Calculated properties

Crystal & Case & Theory & Remark & Initial-state Cu 2p binding-energy shift from the perfect crystal (mean over 3 atoms 1.9 Å from the defect's centre) [eV] & Initial-state Cu 2p binding-energy shift from the perfect crystal (mean over 6 atoms 3.2 Å from the defect's centre) [eV] & Initial-state Cu 2p binding-energy shift from the perfect crystal (mean over 3 atoms 3.8 Å from the defect's centre) [eV] & Initial-state Cu 2p binding-energy shift from the perfect crystal (one atom 4.1 Å from the defect's centre) [eV] \\
\hline
cuprite cuprous oxide & Zn incorporated on the Cu sublattice next to a vacancy on the O sublattice (ZnCu–VO), charge state +1 & DFT-r2SCAN & such values missed their lab check, which had only other elements & 0.80 & 0.71 & 0.43 & 0.67 \\